Computed values

compound, system, theory, remark, "Gibbs free energy rise ΔG (25 °C, between the two barrier-defining points of ωB97M-V) [kJ/mol]"
Ge–O bond cleavage in GeCl3-OGeH3 (a cluster model of GeO2) by OH⁻ in aqueous solution, "3 added explicit waters, c(etchant) = 1 mol/L, along the associative path", B3LYP-D4/C-PCM, this method missed its lab check, 44.5